Calculated properties

crystal; symmetry; method; remark; result
magnesium aluminum silicide Mg₂AlSi₂; P1̄; r²SCAN; -; "interband ε_2 at 3 eV 28; interband ε_2 at 5 eV 5.7"
Ca-Mg-Al compound CaMg₂Al₉; R3̄m; r²SCAN; metallic, and in good metals electrons carry most of the heat; "K/G 2.42; longitudinal sound velocity v_L 6.59 km s⁻¹; transverse wave speed c_T 3.40 km s⁻¹; average sound velocity 3.81 km s⁻¹; T_D 425 K; glass limit of κ_lat 1.0 W m-1 K-1"
Sc-Zr-Zn compound ScZrZn; I4mm; r²SCAN; -; "C_abs/V of a small sphere in water (400–700 nm) 16 μm²/μm³; C_abs/V of a small sphere in water (700–1350 nm) 5.5 μm²/μm³"
Bi2PdO4; I4cm; r²SCAN; -; "unsigned quadrupole coupling constant (QCC) of O 4.43 MHz; highest O NQR frequency 1.31 MHz"
thallium platinum tin sulfide Tl₂Pt₃SnS₆; P3̄m1; HSE; -; "theoretical smallest valence-to-conduction band separation at the same k-point 1.88 eV; theoretical fundamental gap including spin–orbit effects 1.73 eV; theoretical lowest direct bandgap including spin-orbit interaction 1.82 eV"
Mg5RhPd4; P4/mmm; r²SCAN; -; worst-axis ρ_0λ 20.6 ×10⁻¹⁶ Ω m²
Ba-Sr-Au compound Ba₂SrAu; Pnna; r²SCAN; -; "electric field gradient (EFG) V_zz at barium nuclei 3.77 ×10²¹ V/m²; (V_xx − V_yy)/V_zz at the Ba site 0.29; unsigned quadrupole coupling constant (QCC) of Ba 21.5 MHz; highest Ba NQR frequency 10.9 MHz; electric field gradient (EFG) V_zz at strontium nuclei -5.52 ×10²¹ V/m²; (V_xx − V_yy)/V_zz at the Sr site 0.19"
cesium rubidium thallium bromide CsRb₂TlBr₄; P2/m; r²SCAN+rVV10; -; "Bader volume averaged over Cs sites 39.1 Å³; Bader volume averaged over Rb sites 29.7 Å³; Bader volume averaged over Tl sites 35.6 Å³; Bader volume averaged over Br sites 46.5 Å³"
mercury titanium selenide HgTi₂Se₄; C2/m; HSE; -; theoretical E_gap 0.00 eV
LaBO₃; Ama2; r²SCAN; -; formation energy from the elements -3.26 eV/atom
Nb-Ir compound Nb₅Ir; Cmmm; r²SCAN; metallic, and in good metals electrons carry most of the heat; "K/G 2.53; longitudinal sound velocity v_L 5.53 km s⁻¹; transverse wave speed c_T 2.82 km s⁻¹; average sound velocity 3.16 km s⁻¹; T_D 364 K; glass limit of κ_lat 0.93 W m-1 K-1"
lanthanum gallium silicide La₆GaSi₂; Immm; r²SCAN; -; g(E_F) 0.80 per eV per atom